Simulation summary

We ran DFT (r2SCAN) on P at the Rh(111)/3C-SiC(111) coincidence interface with Si-terminated SiC (most stable interstitial site, solute density one per 0.75 nm², cells matched 4:3 at the surfaces, in-plane twist 30°, SiC strains 0.7% and 0.7%) (remark: not checked against measurements; an idealized interface, with no sites tried inside the SiC) and found that its E_seg vs. substitutional solute in bulk Rh (E_seg < 0: segregation favored) is 0.17 eV.

When the reaction Hf(NMe2)4 → Hf(NMe2)3* + NMe2* (Hf(NMe2)4 = tetrakis(dimethylamido)hafnium) at a full inhibitor layer of hexafluoroacetylacetone (enol) (bound by Hhfac → C5HO2F6* + ½ H2; 2.5 per nm²) on bare Ru(0001) (1.57 nm² cell) is calculated with r2SCAN+rVV10 (remark: not checked against measurements; an unconfirmed saddle; the inhibitors move aside, over an unknown barrier), the TS energy relative to separated reactants is 1.17 eV, the activation energy from the adsorbed state is 2.04 eV and the shift of the transition-state energy by the inhibitor, inhibited less uninhibited surface, each at its best site is 4.36 eV.

We ran r2SCAN + Boltzmann transport with a constant mean free path on La2PBr2 (P-3m1) (relaxed using the r2SCAN functional) (remark: this method missed its lab check; without dispersion, so weakly bound layers or chains may lie too far apart; so anisotropic that a polycrystal's value can lie far from the mean; numerically unsure, as it hardly conducts in one direction) and found that its ordinary Hall effect (OHE) coefficient in a weak a-axis magnetic field at 295 K (negative for electrons) is -4.60 ×10⁻¹⁰ m³/C, its low-field ordinary Hall coefficient RH at 295 K for B ∥ c is -9.09 ×10⁻¹⁰ m³/C and its ordinary ⟨RH⟩ (295 K, B → 0, orientation average) is -6.09 ×10⁻¹⁰ m³/C.

We ran r2SCAN + T-matrix and Boltzmann transport on Zn on Al's site in zinc-blende AlP (F-43m) (charge -1, no free-carrier scattering, 1e20 defects/cm³) (remark: this method missed its lab check on dopants that give free carriers; the defect's scattering is probably a little low) and found that its mean phonon scattering rate at 1 THz due solely to defect-induced IFC changes is 0.0062 ns⁻¹, its mean phonon scattering rate at 1.5 THz due solely to defect-induced IFC changes is 0.033 ns⁻¹, its mean phonon scattering rate at 2 THz due solely to defect-induced IFC changes is 0.12 ns⁻¹, its mean phonon scattering rate at 3 THz due solely to defect-induced IFC changes is 1.9 ns⁻¹, its mean phonon scattering rate at 4 THz due solely to defect-induced IFC changes is 20 ns⁻¹ and its mean phonon scattering rate at 6 THz due solely to defect-induced IFC changes is 28 ns⁻¹.

When an O vacancy with added 2 H near the interface of nitrided SiO2 on the polar faces of 4H-SiC (0.9 Å into the amorphous SiO2 from interface 1, the Si face, (0001), of 4H-SiC against nitrided SiO2) is calculated with hybrid DFT (HSE06) (remark: one site in one model; one charge is only metastable; the passivant doesn't stay bonded at the defect; this method missed its lab check), the trap energy ET − EV for the +4/+3 transition, with EV of 4H-SiC is -0.20 eV, the trap energy ET − EV for the +4/+2 transition, with EV of 4H-SiC is -1.33 eV and the trap energy ET − EV for the +3/+2 transition, with EV of 4H-SiC is -2.45 eV.

We ran HSE06 on r2SCAN geometries on an O atom (bonded to 3 Ga; 2.53 Å from the defect) at an O vacancy holding one H (charge -1; as H on metal; the missing O was bonded to 1 In and 2 Ga; nearest metals Ga at 1.6 Å, Ga at 2.2 Å, In at 2.5 Å, Ga at 2.7 Å and Ga at 3.5 Å) in amorphous In-Ga-Zn oxide (In:Ga:Zn = 2:3:1) (remark: such values missed their lab check; a learned potential made the glass; it may ionize in a larger cell; metals trap two of the electrons, and in HSE06 such forms are almost never as stable as charge +1) and found that its nuclear quadrupole coupling constant C_Q of ¹⁷O is 4.75 MHz.

We ran ωB97M-V/SMD//B3LYP-D4 on the second transition state in the aqueous cleavage of the Si-N bond of Si(NH2)3-NH2 (a cluster model of silicon nitride) by OH⁻ with N(CH3)4⁺ (3 further explicit waters, etchant at 1 mol/L, its parts already together, associative path; at this point: H transfer) and found that its Si-N Wiberg bond order (bond to the leaving group) is 0.51, its intrinsic atomic orbital (IAO) charge on the Si center is 1.70 e and its q_IAO(leaving N) is -0.91 e.

When a Ga atom (bonded to 5 O; 3.99 Å from the defect) at an O vacancy holding two H (charge 0; as two H on metals; the missing O was bonded to 1 Ga and 2 Zn; nearest metals Zn at 1.8 Å, Zn at 1.9 Å, Ga at 2.4 Å, Zn at 3.3 Å and Ga at 3.3 Å) in a-InGaZnO (In:Ga:Zn = 1:1:4) is calculated with HSE06 on r2SCAN geometries (remark: such values missed their lab check; a learned potential made the glass), the ⁷¹Ga quadrupole coupling constant (C_Q) is -12.2 MHz.

We ran ωB97M-V//ωB97X-D3(BJ) on the gas-phase dissociative electron attachment e⁻ + BiMe → Bi + CH3⁻ (remark: not checked against measurements) and found that its thermochemical threshold at 0 K is 1.77 eV.

When an isolated pair of neutral Al and Sb atoms (lowest electronic state found, classical scattering by the repulsive part of the potential, by centre-of-mass energy) is calculated with scalar-relativistic MP2 (remark: not checked against measurements; the basis may hold a barely bound electron too tightly), the cross section for momentum transfer at an energy of 3000 eV is 0.566 Å².

We ran hybrid DFT (HSE06) on Na on W's site in 2H-WSe2 (P63/mmc) and found that its highest stable defect charge state is 0.00 e and its minimum stable charge state is -2 e.

When rutile TiO2 with 1 In for Ti and 1 F for O in 8 formula units (lowest arrangement found, stress-free, space group Cm) is calculated with r2SCAN+rVV10 (remark: not checked against measurements), the oxygen character of the valence-band-edge states is 0.97, the normalised weight w_Ti at the conduction band edge is 0.93 and the normalised weight w_O at the conduction band edge is 0.06.